Calculated properties

Co<sub>2</sub>Ga<sub>3</sub>Y (space group P6/mmm) / r2SCAN / bulk modulus K 120 GPa
Ag<sub>2</sub>F<sub>6</sub>Mn(02-21) slab (space group P-3) / r²SCAN+U (remark: perhaps lowered by a distortion) / E<sub>surf</sub> 0.3 J/m2
MgMo<sub>2</sub>O<sub>4</sub> (space group Fd-3m) / r²SCAN+U / bulk modulus K 158 GPa
Ba2NiZn (space group R3m) / r2SCAN / volume per atom 36 Å³/atom
GaS<sub>6</sub>Y<sub>3</sub> (space group Cmc2<sub>1</sub>) / derived from r²SCAN and from the RPA on formation and cohesion (on r²SCAN's orbitals) / formation energy difference (RPA − DFT) -0.023 eV per atom
BaGe<sub>2</sub>Ni (space group Cmcm) / r2SCAN / rigidity modulus 35 GPa / Young's modulus 89 GPa
Ga<sub>4</sub>O<sub>8</sub>V (space group C2/m) / r²SCAN+U / rigidity modulus 81 GPa / Young's modulus 210 GPa
NbSiO4 (space group I41/amd) / r2SCAN / rigidity modulus 87 GPa / Young's modulus 230 GPa
MgAl2Te4 (space group I-4) / G0W0 from r²SCAN / calculated difference between the direct and fundamental G0W0 band gaps without excitonic effects 0.00 eV
Ge<sub>5</sub>Ni<sub>3</sub>Pr<sub>2</sub> (space group Ibam) / r2SCAN / bulk modulus K 113 GPa
antifluorite Rb2Se (space group Fm-3m), (111) surface / r2SCAN / E<sub>surf</sub> 0.2 J/m2
rock-salt LaO (space group Fm-3m) / r2SCAN / rigidity modulus 66 GPa / Young's modulus 170 GPa